Calculated properties

The reaction [C2H3O2]* + Mo(CO)6 → [C2H3O2]Mo(CO)5* + CO at a full inhibitor layer of acetic acid (bound by AcOH + OH* → C2H3O2* + H2O; 3.4 per nm²), less one molecule per cell, on amorphous SiO2 with 4.1 OH per nm² (1.45 nm² cell) was studied in rev-vdW-DF2//r²SCAN+rVV10 (remark: not checked against measurements; one patch of a glass that a learned potential made; the slab has a lower form), where its transition-state energy referenced to the reactants at infinite separation equals 0.91 eV, its E$_{a}$ from the adsorbed state equals 1.42 eV, its reaction energy from the separated reactants to the adsorbed products equals 0.36 eV and its ΔE, separated reactants → separated products equals 0.53 eV.